Simulation summary

Within r2SCAN+rVV10, GaB<sub>2</sub>As<sub>2</sub>Sb (Imm2) (remark: doubtful: it includes the strain energy of another functional's geometry) is found to have a formation enthalpy of 0.1 eV atom⁻¹.

Within PBEsol, PtPdAgSi (P4mm) is found to have a lowest zone-centre optic mode frequency (negative when imaginary) of 70.73 1/cm, a phonon-limited basal-plane resistivity at room temperature of 8.822 μΩ·cm, a c-axis ρ<sub>e</sub>-ph at room temperature of 8.048 μΩ·cm, an e-ph coupling constant of 0.261 and a mean free path of electrons at room temperature of 16.71 nm.

Within r2SCAN+rVV10, PbAt<sub>2</sub> (P6<sub>3</sub>mc) (uniaxially strained by +2.4% along [11-20], zero transverse strain) is found to have a mean nearest-neighbour distance of 3.319 angstrom, a shortest Pb nearest-neighbour distance of 3.319 angstrom and a d<sub>max</sub> from Pb to its first coordination shell of 3.327 angstrom.

Within optPBE-vdW, InGaSe2Te (Cm) is found to have a mean atomic volume of 30 A^3/atom.